rigid-ion Morse (force field) predicts that tetragonal Sr2GeO4 (space group I4/mmm) has a shear modulus (Hill average) of 61.79 GPa, a Young's modulus (Hill average) of 160.0 GPa, a Poisson's ratio (Hill average) of 0.295, a longitudinal speed of sound in a polycrystal of 6.144 km/s, a transverse speed of sound in a polycrystal of 3.313 km/s and an elastic Debye temperature of 466.6 K.
r2SCAN+D3(BJ) predicts that monoclinic NbVSe4 (space group Pm) has a density of 5.926 g/cm³, a mean distance to the nearest neighbour of 2.535 Å, a lattice constant a of 5.893 Å, a lattice constant b of 3.417 Å, a lattice constant c of 6.699 Å and a β of the conventional cell of 107.3 °.
rSCAN predicts that Ti3VAl2N2 (space group P-3m1) (P-3m1 order with 17% unlike pairs) (remark: doubtful: it includes the strain energy of another functional's geometry) has a formation energy of -1.2 eV/atom.
PBEsol predicts that monoclinic Pt3AgAu (space group Cm) (Cm ordering) has a density of states within about 0.4 eV of the Fermi level of 0.889 states/eV per atom.
PET-OMat-S (machine-learned potential) gives orthorhombic P2S2Se (space group Immm) a formation energy of 0.1 eV/atom.
r2SCAN gives orthorhombic Cu2CdSnSe3Te (space group Amm2) a volume of 26 Å³/atom.
LDA gives cubic ZrMn4In (space group F-43m) (AFM ↑↑↓↓) (remark: doubtful) a volume of 13 Å³/atom.
Measurements on CdSe (hexagonal, P63mc) find a band gap of 1.74 eV. LAK predicts that tetragonal CdSe (space group P42/mnm) has a theoretical smallest direct gap of 1.470 eV.